Simulation summary

| Formula | Symmetry | Functional | Electron band mass [m_e] |
|---|---|---|---|
| Ca₄Cu₄TeSSe₄ | P1̄ | PBEsol | 0.32 |
| KIrTe$_2$ | R$\bar{3}$m | r2SCAN | 0.27 |